First-principles data

Crystal & Space group & Case & measured & Functional & Result \\
\hline
NbMnIn & P6$_3$/mmc, No. 194 & - & - & DFT (PBEsol) & ρ$_{calc}$ 8.758 g/cm^3; average nearest-neighbour interatomic distance 2.677 Å; lattice constant a 4.585 Å; cell parameter along the c axis 5.470 Å; mean distance d$_{avg}$ of the 11 nearest atoms from the In site 2.845 Å \\
Co5Fe3 & Pmmm & - & - & DFT (PBEsol) & ρ$_{calc}$ 8.852 g/cm^3; average nearest-neighbour interatomic distance 2.399 Å; lattice constant a 2.786 Å; cell parameter along the b axis 3.945 Å; cell parameter along the c axis 7.888 Å; mean distance d$_{avg}$ of the 12 nearest atoms from the Fe site 2.536 Å \\
IrPbTe$_4$ & P2/m, No. 10 & - & - & r²SCAN+rVV10 & ρ$_{calc}$ 9.066 g/cm^3; average nearest-neighbour interatomic distance 2.738 Å; lattice constant a 5.366 Å; cell parameter along the b axis 4.112 Å; cell parameter along the c axis 7.563 Å; β angle of the conventional unit cell 92.92 degrees \\
MgIrAgIn & P$\bar{4}$2m, No. 111 & - & - & r2SCAN meta-GGA & ρ$_{calc}$ 10.69 g/cm^3; average nearest-neighbour interatomic distance 2.785 Å; lattice constant a 6.242 Å; cell parameter along the c axis 7.006 Å \\
TiAu4 & Pnma & - & - & r2SCAN meta-GGA & ρ$_{calc}$ 16.33 g/cm^3; average nearest-neighbour interatomic distance 2.784 Å; lattice constant a 4.981 Å; cell parameter along the b axis 4.816 Å; cell parameter along the c axis 14.17 Å; smallest separation between any gold atom and another atom 2.762 Å \\
KBaHgSb & P4$_2$/mmc, No. 131 & - & - & r2SCAN meta-GGA & ρ$_{calc}$ 5.737 g/cm^3; average nearest-neighbour interatomic distance 3.606 Å \\
Li$_3$Au$_8$ & C2/m, No. 12 & - & - & r2SCAN meta-GGA & ρ$_{calc}$ 14.65 g/cm^3; average nearest-neighbour interatomic distance 2.824 Å; lattice constant a 9.107 Å; cell parameter along the b axis 4.022 Å; cell parameter along the c axis 10.22 Å; β angle of the conventional unit cell 104.9 degrees \\
Co$_{12}$PdRu$_3$ & P$\bar{6}$m2, No. 187 & - & - & DFT (PBEsol) & ρ$_{calc}$ 10.27 g/cm^3; average nearest-neighbour interatomic distance 2.444 Å; lattice constant a 5.107 Å; cell parameter along the c axis 7.998 Å; mean distance d$_{avg}$ of the 12 nearest atoms from the Ru site 2.549 Å \\
Y$_3$Rh$_2$NiIn$_3$ & P$\bar{6}$2m, No. 189 & - & - & r2SCAN meta-GGA & ρ$_{calc}$ 7.822 g/cm^3; average nearest-neighbour interatomic distance 2.810 Å; lattice constant a 7.493 Å; cell parameter along the c axis 3.823 Å; mean distance d$_{avg}$ of the 6 nearest atoms from the Ni site 2.664 Å \\
Cu$_3$AsSe$_4$ & Pmm2, No. 25 & - & Cu3AsSe4 (sphalerite): density 5.61 g/cm³ (experimental) & r2SCAN meta-GGA & ρ$_{calc}$ 5.577 g/cm^3; average nearest-neighbour interatomic distance 2.386 Å \\
TaVSi & P4/nmm, No. 129 & - & - & r2SCAN meta-GGA & ρ$_{calc}$ 9.900 g/cm^3; average nearest-neighbour interatomic distance 2.541 Å; lattice constant a 3.536 Å; cell parameter along the c axis 6.975 Å; mean distance d$_{avg}$ of the 5 nearest atoms from the Ta site 2.616 Å \\
TiSnTe$_4$ & Cmc2$_1$, No. 36 & - & - & r²SCAN+rVV10 & ρ$_{calc}$ 6.156 g/cm^3; average nearest-neighbour interatomic distance 2.804 Å; lattice constant a 3.980 Å; cell parameter along the b axis 16.27 Å; cell parameter along the c axis 11.28 Å; mean distance d$_{avg}$ of the 8 nearest atoms from the Ti site 2.922 Å \\
Mn$_2$AlAu & P4/mmm, No. 123 & - & - & DFT (PBEsol) & ρ$_{calc}$ 9.980 g/cm^3; average nearest-neighbour interatomic distance 2.675 Å; lattice constant a 3.782 Å; cell parameter along the c axis 3.883 Å; mean distance d$_{avg}$ of the 8 nearest atoms from the Au site 2.692 Å \\
C$_3$H$_3$IN$_2$O$_3$ & P2$_1$/m, No. 11 & - & - & r²SCAN+D3(BJ) & ρ$_{calc}$ 2.588 g/cm^3; average nearest-neighbour interatomic distance 1.288 Å; lattice constant a 6.963 Å; cell parameter along the c axis 7.192 Å; β angle of the conventional unit cell 107.5 degrees; d$_{avg}$ (I site to first-shell neighbours) 2.053 Å \\
Sr$_2$ZnAg$_4$Ga$_3$ & P$\bar{4}$m2, No. 115 & - & - & r2SCAN meta-GGA & ρ$_{calc}$ 6.722 g/cm^3; average nearest-neighbour interatomic distance 2.791 Å; lattice constant a 4.456 Å; cell parameter along the c axis 10.97 Å; mean distance d$_{avg}$ of the 4 nearest atoms from the Zn site 2.651 Å \\
Pb$_2$Cd$_2$SnSe$_5$ & R$\bar{3}$m, No. 166 & 25% unlike-species pairs, R$\bar{3}$m ordering & - & r2SCAN meta-GGA & ρ$_{calc}$ 7.266 g/cm^3; average nearest-neighbour interatomic distance 2.937 Å; lattice constant a 4.213 Å; cell parameter along the c axis 102.9 Å \\